Simulation summary

## cubic ordered ZnTe0.25Se0.75 (P-43m, cubic)
PBEsol+D3(BJ) results
formation energy: -0.5 eV per atom

## hexagonal ordered Si0.5Sn0.5 (P6_3mc, hexagonal)
PET-MAD-S 1.6 (machine-learned potential) results
formation energy: 0.2 eV per atom